According to AMSET without the carriers' screening of phonons (r2SCAN's bands fitted to HSE06's, with spin-orbit coupling), Cu2CdSiS4 (space group Pmn21) has an AMSET-calculated electron mobility μe at 600 K of 75 cm² V⁻¹ s⁻¹, a (S²σ)_max (n-type, T = 600 K, AMSET) of 4.8 μW/(cm K²), a Seebeck coefficient calculated with AMSET at 600 K and an electron concentration of 10¹⁹ cm⁻³ of -216 uV/K, a maximum figure of merit zT under electron doping at 600 K using an assumed lattice thermal conductivity of 0.24, an AMSET electron mobility along the second-best axis at 600 K of 76 cm² V⁻¹ s⁻¹ and a polar optical phonon scattering rate of electrons in the pure crystal at 600 K of 82.0 per ps.

At the AMSET without the carriers' screening of phonons (r2SCAN's bands fitted to HSE06's, with spin-orbit coupling) level, zinc-blende InP (space group F-43m) shows an AMSET-calculated electron mobility μe at 600 K of 688 cm² V⁻¹ s⁻¹, a (S²σ)_max (n-type, T = 600 K, AMSET) of 8.3 μW/(cm K²), a Seebeck coefficient calculated with AMSET at 600 K and an electron concentration of 10¹⁹ cm⁻³ of -118 uV/K, a maximum figure of merit zT under electron doping at 600 K using an assumed lattice thermal conductivity of 0.38, an AMSET electron mobility along the second-best axis at 600 K of 688 cm² V⁻¹ s⁻¹ and a polar optical phonon scattering rate of electrons in the pure crystal at 600 K of 23.0 per ps.

At the AMSET without the carriers' screening of phonons (r2SCAN's bands fitted to HSE06's, with spin-orbit coupling) level, CuGa₂AsS₂ (space group I-4m2, No. 119) shows an AMSET-calculated electron mobility μe at 600 K of 251 cm² V⁻¹ s⁻¹, a (S²σ)_max (n-type, T = 600 K, AMSET) of 8.1 μW/(cm K²), a Seebeck coefficient calculated with AMSET at 600 K and an electron concentration of 10¹⁹ cm⁻³ of -174 uV/K, a maximum figure of merit zT under electron doping at 600 K using an assumed lattice thermal conductivity of 0.37, an AMSET electron mobility along the second-best axis at 600 K of 262 cm² V⁻¹ s⁻¹ and a polar optical phonon scattering rate of electrons in the pure crystal at 600 K of 35.6 per ps.

At the AMSET without the carriers' screening of phonons (r2SCAN's bands fitted to HSE06's, with spin-orbit coupling) level, Mg2HgS3 (space group Fdd2) shows an AMSET-calculated electron mobility μe at 600 K of 29 cm² V⁻¹ s⁻¹, a (S²σ)_max (n-type, T = 600 K, AMSET) of 2.5 μW/(cm K²), a Seebeck coefficient calculated with AMSET at 600 K and an electron concentration of 10¹⁹ cm⁻³ of -223 uV/K, a maximum figure of merit zT under electron doping at 600 K using an assumed lattice thermal conductivity of 0.13, an AMSET electron mobility along the second-best axis at 600 K of 27 cm² V⁻¹ s⁻¹ and a polar optical phonon scattering rate of electrons in the pure crystal at 600 K of 206.6 per ps.

At the AMSET without the carriers' screening of phonons (r2SCAN's bands fitted to HSE06's, with spin-orbit coupling) level, cadmium indium selenide (space group I-42m, No. 121) shows an AMSET-calculated electron mobility μe at 600 K of 112 cm² V⁻¹ s⁻¹, a (S²σ)_max (n-type, T = 600 K, AMSET) of 3.9 μW/(cm K²), a Seebeck coefficient calculated with AMSET at 600 K and an electron concentration of 10¹⁹ cm⁻³ of -164 uV/K, a maximum figure of merit zT under electron doping at 600 K using an assumed lattice thermal conductivity of 0.20, an AMSET electron mobility along the second-best axis at 600 K of 114 cm² V⁻¹ s⁻¹ and a polar optical phonon scattering rate of electrons in the pure crystal at 600 K of 91.2 per ps.

According to AMSET without the carriers' screening of phonons (r2SCAN's bands fitted to HSE06's, with spin-orbit coupling), Cu₄HfSe₄ (space group I-42m, No. 121) has an AMSET-calculated electron mobility μe at 600 K of 82 cm² V⁻¹ s⁻¹, a (S²σ)_max (n-type, T = 600 K, AMSET) of 18.0 μW/(cm K²), a Seebeck coefficient calculated with AMSET at 600 K and an electron concentration of 10¹⁹ cm⁻³ of -335 uV/K, a maximum figure of merit zT under electron doping at 600 K using an assumed lattice thermal conductivity of 0.64, an AMSET electron mobility along the second-best axis at 600 K of 113 cm² V⁻¹ s⁻¹ and a polar optical phonon scattering rate of electrons in the pure crystal at 600 K of 40.2 per ps.

According to AMSET without the carriers' screening of phonons (r2SCAN's bands fitted to HSE06's, with spin-orbit coupling), Cd₃Te₂S (space group Cc, No. 9) (temperature: 600, bands: hse06, carriers: electrons, doping: 19) has an AMSET-calculated electron mobility μe at 600 K of 166 cm² V⁻¹ s⁻¹, an AMSET electron mobility along the second-best axis at 600 K of 168 cm² V⁻¹ s⁻¹, a relative contribution of polar optical phonons to electron scattering in the pure crystal at 600 K of 97 %, a polar optical phonon scattering rate of electrons in the pure crystal at 600 K of 77.1 per ps, an electron drift mobility μ computed using AMSET at a carrier density of 10¹⁹ cm⁻³ and 600 K of 123 cm² V⁻¹ s⁻¹ and an n-type electrical conductivity from AMSET at a carrier density of 10¹⁹ cm⁻³ and T = 600 K of 198 S/cm.

At the AMSET without the carriers' screening of phonons (r2SCAN's bands fitted to HSE06's, with spin-orbit coupling) level, ReTeSe (space group F-43m, No. 216) shows an AMSET-calculated electron mobility μe at 600 K of 37 cm² V⁻¹ s⁻¹, a (S²σ)_max (n-type, T = 600 K, AMSET) of 38.3 μW/(cm K²), a maximum figure of merit zT under electron doping at 600 K using an assumed lattice thermal conductivity of 1.35, an AMSET electron mobility along the second-best axis at 600 K of 37 cm² V⁻¹ s⁻¹, a polar optical phonon scattering rate of electrons in the pure crystal at 600 K of 15.5 per ps and a relative contribution of polar optical phonons to electron scattering in the pure crystal at 600 K of 89 %.

At the AMSET without the carriers' screening of phonons (r2SCAN's bands fitted to HSE06's, with spin-orbit coupling) level, Cu₂InAlSe₄ (space group I-4, No. 82) shows an AMSET-calculated electron mobility μe at 600 K of 248 cm² V⁻¹ s⁻¹, a (S²σ)_max (n-type, T = 600 K, AMSET) of 7.0 μW/(cm K²), a Seebeck coefficient calculated with AMSET at 600 K and an electron concentration of 10¹⁹ cm⁻³ of -162 uV/K, a maximum figure of merit zT under electron doping at 600 K using an assumed lattice thermal conductivity of 0.33, an AMSET electron mobility along the second-best axis at 600 K of 256 cm² V⁻¹ s⁻¹ and a polar optical phonon scattering rate of electrons in the pure crystal at 600 K of 41.2 per ps.

According to AMSET without the carriers' screening of phonons (r2SCAN's bands fitted to HSE06's, with spin-orbit coupling), Cs3NaS2 (space group Ibam) has an AMSET-calculated electron mobility μe at 600 K of 10 cm² V⁻¹ s⁻¹, a (S²σ)_max (n-type, T = 600 K, AMSET) of 1.4 μW/(cm K²), a Seebeck coefficient calculated with AMSET at 600 K and an electron concentration of 10¹⁹ cm⁻³ of -255 uV/K, a maximum figure of merit zT under electron doping at 600 K using an assumed lattice thermal conductivity of 0.08, an AMSET electron mobility along the second-best axis at 600 K of 10 cm² V⁻¹ s⁻¹ and a polar optical phonon scattering rate of electrons in the pure crystal at 600 K of 452.4 per ps.

At the AMSET without the carriers' screening of phonons (r2SCAN's bands fitted to HSE06's, with spin-orbit coupling) level, Be₂GeSiP₄ (space group I-4, No. 82) shows an AMSET-calculated electron mobility μe at 600 K of 193 cm² V⁻¹ s⁻¹, a (S²σ)_max (n-type, T = 600 K, AMSET) of 25.5 μW/(cm K²), a Seebeck coefficient calculated with AMSET at 600 K and an electron concentration of 10¹⁹ cm⁻³ of -279 uV/K, a maximum figure of merit zT under electron doping at 600 K using an assumed lattice thermal conductivity of 0.61, an AMSET electron mobility along the second-best axis at 600 K of 206 cm² V⁻¹ s⁻¹ and a polar optical phonon scattering rate of electrons in the pure crystal at 600 K of 19.1 per ps.

According to AMSET without the carriers' screening of phonons (r2SCAN's bands fitted to HSE06's, with spin-orbit coupling), HgZn2Se3 (space group Imm2) (temperature: 600, bands: hse06, carriers: electrons, doping: 19) has an AMSET-calculated electron mobility μe at 600 K of 162 cm² V⁻¹ s⁻¹, an AMSET electron mobility along the second-best axis at 600 K of 162 cm² V⁻¹ s⁻¹, a relative contribution of polar optical phonons to electron scattering in the pure crystal at 600 K of 98 %, a polar optical phonon scattering rate of electrons in the pure crystal at 600 K of 89.0 per ps, an electron drift mobility μ computed using AMSET at a carrier density of 10¹⁹ cm⁻³ and 600 K of 130 cm² V⁻¹ s⁻¹ and an n-type electrical conductivity from AMSET at a carrier density of 10¹⁹ cm⁻³ and T = 600 K of 208 S/cm.

According to AMSET without the carriers' screening of phonons (r2SCAN's bands fitted to HSE06's, with spin-orbit coupling), Hg₂GeSe₄ (space group I-4, No. 82) has an AMSET-calculated electron mobility μe at 600 K of 134 cm² V⁻¹ s⁻¹, a (S²σ)_max (n-type, T = 600 K, AMSET) of 3.5 μW/(cm K²), a Seebeck coefficient calculated with AMSET at 600 K and an electron concentration of 10¹⁹ cm⁻³ of -142 uV/K, a maximum figure of merit zT under electron doping at 600 K using an assumed lattice thermal conductivity of 0.18, an AMSET electron mobility along the second-best axis at 600 K of 138 cm² V⁻¹ s⁻¹ and a polar optical phonon scattering rate of electrons in the pure crystal at 600 K of 93.5 per ps.

At the AMSET without the carriers' screening of phonons (r2SCAN's bands fitted to HSE06's, with spin-orbit coupling) level, CaAg2SnS4 (space group P-42m) shows an AMSET-calculated electron mobility μe at 600 K of 46 cm² V⁻¹ s⁻¹, a (S²σ)_max (n-type, T = 600 K, AMSET) of 4.0 μW/(cm K²), a Seebeck coefficient calculated with AMSET at 600 K and an electron concentration of 10¹⁹ cm⁻³ of -231 uV/K, a maximum figure of merit zT under electron doping at 600 K using an assumed lattice thermal conductivity of 0.19, an AMSET electron mobility along the second-best axis at 600 K of 45 cm² V⁻¹ s⁻¹ and a polar optical phonon scattering rate of electrons in the pure crystal at 600 K of 113.4 per ps.

At the AMSET without the carriers' screening of phonons (r2SCAN's bands fitted to HSE06's, with spin-orbit coupling) level, AgGaSeS (space group Cc, No. 9) shows an AMSET-calculated electron mobility μe at 600 K of 126 cm² V⁻¹ s⁻¹, a (S²σ)_max (n-type, T = 600 K, AMSET) of 4.7 μW/(cm K²), a Seebeck coefficient calculated with AMSET at 600 K and an electron concentration of 10¹⁹ cm⁻³ of -172 uV/K, a maximum figure of merit zT under electron doping at 600 K using an assumed lattice thermal conductivity of 0.23, an AMSET electron mobility along the second-best axis at 600 K of 123 cm² V⁻¹ s⁻¹ and a polar optical phonon scattering rate of electrons in the pure crystal at 600 K of 71.4 per ps.

According to AMSET without the carriers' screening of phonons (r2SCAN's bands fitted to HSE06's, with spin-orbit coupling), BeCdSi₂P₄ (space group I-4, No. 82) has an AMSET-calculated electron mobility μe at 600 K of 118 cm² V⁻¹ s⁻¹, a (S²σ)_max (n-type, T = 600 K, AMSET) of 43.8 μW/(cm K²), a Seebeck coefficient calculated with AMSET at 600 K and an electron concentration of 10¹⁹ cm⁻³ of -408 uV/K, a maximum figure of merit zT under electron doping at 600 K using an assumed lattice thermal conductivity of 1.38, an AMSET electron mobility along the second-best axis at 600 K of 104 cm² V⁻¹ s⁻¹ and a polar optical phonon scattering rate of electrons in the pure crystal at 600 K of 27.6 per ps.